First-principles data

We ran r2SCAN on a neutral N vacancy (site 3 of 5) in In4GaN5 (space group R3m) (30-atom cell) and found that its mean outward shift of the defect site's first shell of neighbours is -0.074 Å and its largest shift of a host atom is 0.098 Å. When a neutral Pd-site vacancy (V_{Pd}) in MgPd4Zn2Ga (space group No. 123) (32-atom host supercell) is calculated with r2SCAN, the mean outward shift of the defect site's first shell of neighbours is -0.031 Å and the largest shift of a host atom is 0.091 Å. When a neutral S vacancy in Zr2PdS4 (space group I41/amd) (28-atom cell) is calculated with PBEsol, the mean outward shift of the defect site's first shell of neighbours is 0.733 Å. When a neutral Pb-site vacancy (V_{Pb}) (next to 6 Se) in Pb2Sn8Se5Te5 (space group No. 1) (40-atom host supercell) is calculated with r2SCAN, the mean outward shift of the defect site's first shell of neighbours is 0.050 Å and the largest shift of a host atom is 0.290 Å. When a neutral Te-site vacancy (V_{Te}) (site 3 of 5) in Cd2Hg4STe5 (space group No. 156) (36-atom host supercell) is calculated with r2SCAN, the mean outward shift of the defect site's first shell of neighbours is -0.472 Å and the largest shift of a host atom is 0.903 Å. When a neutral Na-on-Ta antisite (site 1 of 2) in NaSr2Ta3O9 (space group P-3m1) (45-atom cell) is calculated with r2SCAN, the mean outward shift of the defect site's first shell of neighbours is 0.152 Å and the largest shift of a host atom is 0.413 Å. We ran PBEsol on a neutral Mn-site vacancy (V_{Mn}) in Hf5MnSb2 (space group No. 15) (32-atom host supercell) and found that its mean outward shift of the defect site's first shell of neighbours is -0.025 Å and its largest shift of a host atom is 0.091 Å. We ran r2SCAN on a neutral vanadium-on-Ru antisite in VRuCoGa (space group No. 99) (32-atom host supercell) (remark: doubtful: the result may have an error that comes from the set-up or the analysis) and found that its mean outward shift of the defect site's first shell of neighbours is -0.005 Å. We ran r2SCAN on a neutral Au vacancy (next to 3 Ba and 6 Mg) in Ba3Mg4Au4 (space group Immm) (33-atom cell) and found that its mean outward shift of the defect site's first shell of neighbours is 0.038 Å and its largest shift of a host atom is 0.110 Å. We ran r2SCAN on a neutral Si-site vacancy (V_{Si}) in LaRh2ZnSi (space group No. 129) (30-atom host supercell) and found that its mean outward shift of the defect site's first shell of neighbours is -0.342 Å and its largest shift of a host atom is 1.407 Å. We ran r2SCAN on a neutral S-site vacancy (V_{S}) (3-fold site) in copper antimony disulfide (space group No. 2) (32-atom host supercell) and found that its mean outward shift of the defect site's first shell of neighbours is 0.121 Å and its largest shift of a host atom is 0.979 Å. We ran r2SCAN on a neutral Bi vacancy in BaCuBiAs (space group P4/nmm) (32-atom cell) and found that its mean outward shift of the defect site's first shell of neighbours is -0.144 Å and its largest shift of a host atom is 0.144 Å. When a neutral Pb-on-S antisite (Pb_{S}) (site 2 of 3) in Pb3SnS4 (space group No. 25) (32-atom host supercell) is calculated with PBEsol, the mean outward shift of the defect site's first shell of neighbours is 0.116 Å and the largest shift of a host atom is 0.195 Å. We ran r2SCAN on a neutral Ge-site vacancy (V_{Ge}) (site 2 of 2) in Rb3KZn2Ge2 (space group No. 6) (32-atom host supercell) and found that its mean outward shift of the defect site's first shell of neighbours is -0.082 Å and its largest shift of a host atom is 0.427 Å. When a neutral Ag-site vacancy (V_{Ag}) (site 2 of 3) in Ag5Al3 (space group No. 12) (24-atom host supercell) is calculated with r2SCAN, the mean outward shift of the defect site's first shell of neighbours is -0.039 Å and the largest shift of a host atom is 0.069 Å. When a neutral Al-on-Ni antisite (next to 6 Al and 3 Hf) in YHfNi2Al4 (space group Amm2) (32-atom cell) is calculated with r2SCAN, the mean outward shift of the defect site's first shell of neighbours is 0.108 Å and the largest shift of a host atom is 0.187 Å. We ran r2SCAN on a neutral Ru vacancy in La2RuPd (space group Fm-3m) (32-atom cell) and found that its mean outward shift of the defect site's first shell of neighbours is 0.054 Å and its largest shift of a host atom is 0.054 Å. When a neutral Zr-site vacancy (V_{Zr}) in Zr2NbCN2 (space group No. 139) (30-atom host supercell) is calculated with r2SCAN, the mean outward shift of the defect site's first shell of neighbours is 0.108 Å and the largest shift of a host atom is 0.162 Å. When a neutral Sn-on-Ga antisite (Sn_{Ga}) in Y5Ga2Sn (space group No. 69) (32-atom host supercell) is calculated with r2SCAN, the mean outward shift of the defect site's first shell of neighbours is 0.071 Å and the largest shift of a host atom is 0.096 Å. When a neutral Fe vacancy (next to 4 B, 10 Fe and 1 Mn) in MnFe6CoB4 (space group Cmm2) (36-atom cell) is calculated with r2SCAN, the mean outward shift of the defect site's first shell of neighbours is -0.035 Å and the largest shift of a host atom is 0.137 Å. When a neutral Sr-site vacancy (V_{Sr}) (site 2 of 2) in Sr3ScTi2O9 (space group No. 164) (30-atom host supercell) is calculated with r2SCAN, the mean outward shift of the defect site's first shell of neighbours is 0.047 Å and the largest shift of a host atom is 0.131 Å. We ran r2SCAN on a neutral Y vacancy in Y3IrAl3SnGe (space group P3) (27-atom cell) and found that its mean outward shift of the defect site's first shell of neighbours is -0.038 Å and its largest shift of a host atom is 0.138 Å. When a neutral Ga vacancy (site 1 of 4) in Mg2Ga9Al (space group P4/mmm) (24-atom cell) is calculated with r2SCAN, the mean outward shift of the defect site's first shell of neighbours is -0.101 Å and the largest shift of a host atom is 0.233 Å. We ran r2SCAN on a neutral Rh-on-Al antisite (Rh_{Al}) (site 2 of 8) in IrRh2Al8 (space group No. 1) (33-atom host supercell) and found that its mean outward shift of the defect site's first shell of neighbours is -0.005 Å and its largest shift of a host atom is 1.115 Å.